| Compound | Symmetry | System | Functional | Remark | Result |
|---|---|---|---|---|---|
| C<sub>2</sub>SiV | P3m1 | (0001) biaxial strain, ε = -0.8% | PBEsol | - | strain perpendicular to the (0001) plane 0.588 % |
| NbTa<sub>5</sub>C<sub>6</sub> (niobium tantalum carbide) | P-3m1 | - | r2SCAN | - | density 13.30 g/cc; mean nearest-neighbour distance 2.228 Å; lattice constant a 3.155 Å; unit cell dimension c 15.49 Å; ⟨d<sub>NN</sub>⟩ (Nb site, 6-fold coordination) 2.249 Å |
| ordered LiCl<sub>0.25</sub>I<sub>0.75</sub> | P3m1 | - | MACE-MPA-0+D3(BJ) (machine-learned potential) | without LO-TO splitting | highest Γ-point phonon frequency 411 cm-1 |
| NiSi | Pmmn | +3.6% biaxial strain in the (010) plane | SevenNet-0 (machine-learned potential) | doubtful: it relaxed to a cell whose proportions differ from the given one's by over 8% | lowest ω<sub>opt</sub>(Γ) (< 0 if imaginary) 138.2 cm-1 |